DFT results

* Ag1 F12 Ga2 Mg2 N1 O1 [Cm]: QSGW theoretical energy band gap 8.07 eV
* LiNdBe2F8 [P21]: DFT-r2SCAN G 28 GPa, tensile modulus 71 GPa